Computed values

According to ωB97M-V//r²SCAN+rVV10, the reaction O-H* + Ge2H6 → O-GeH2(GeH3)* + H2 on amorphous SiO2 with 4.1 OH per nm² (1.45 nm² cell) (remark: not checked against measurements; one patch of a glass that a learned potential made; the slab has a lower form) has a ΔE_r for forming the adsorbed products from the non-interacting reactants of -0.42 eV, a reaction energy from the separated reactants to the separated products of -0.39 eV and a byproduct desorption energy, E_des of 0.02 eV. According to RPBE//rev-vdW-DF2, the reaction Ir(CH2CHCH2)2(CH2CHCH)* → Ir(CH2CHCH2)2* + CH2CHCH* on Ir(111) (remark: this method puts whole depositions too far uphill) has a ΔE_rxn (species adsorbed separately) of -0.70 eV.